crystal & symmetry & functional & remark & formation energy [eV per atom] & measured \\
\hline
ordered MoSi0.5Ge0.5 & Pmmm, no. 47 & GGA-PBEsol & - & 0.0 & - \\
Ba2Co3IrCu2 & Pm, no. 6 & r2SCAN+rVV10 & doubtful: it includes the strain energy of another functional's geometry & 0.1 & - \\
B2 ruthenium monosilicide & - & GGA-PBEsol & - & -0.7 & RuSi (phase not stated): formation enthalpy = -84.098 kJ/mol \\
HgGaSe & P-6m2, no. 187 & TPSS & doubtful: it includes the strain energy of another functional's geometry & -0.3 & - \\
CaPd2Ga3 & P6/mmm, no. 191 & BEEF-vdW & - & -0.6 & - \\
ordered NbNiSi0.75Ge0.25 & I4mm, no. 107 & MACE-MPA-0 (machine-learned potential) & - & -0.7 & - \\
ordered Hf0.5Zr0.5In0.5Al0.5 & P4mm, no. 99 & PET-OMat-S (machine-learned potential) & - & -0.3 & - \\
MgScTiCSn & Pmmm & r²SCAN & - & -0.6 & - \\
CdCl3 & C2, no. 5 & GGA-PBEsol & - & -0.8 & - \\
NbNiSn & F-43m, no. 216 & GGA-PBEsol & - & -0.2 & - \\
CaMgPd2Ge2 & P-3m1, no. 164 & r²SCAN & - & -0.7 & - \\
BaCaGeBi & Pmmm & PBEsol+D3(BJ) & doubtful: it includes the strain energy of another functional's geometry & -0.6 & - \\